* monolayer MgAl₂S₄ stacked on monolayer PtTeSe: r2SCAN+rVV10 with HSE06 band edges conduction band discontinuity ΔEc (positive if higher in MgAl₂S₄) 1.54 eV
* monolayer MoSeTe stacked on monolayer PtSTe: r2SCAN+rVV10 with HSE06 band edges conduction band discontinuity ΔEc (positive if higher in MoSeTe) 0.272 eV
* monolayer MgI₂ stacked on monolayer HfSSe: r2SCAN+rVV10 with HSE06 band edges conduction band discontinuity ΔEc (positive if higher in MgI₂) 2.28 eV
* monolayer CdCl₂ stacked on monolayer In2Se3-tet: r2SCAN+rVV10 with HSE06 band edges conduction band discontinuity ΔEc (positive if higher in CdCl₂) 0.450 eV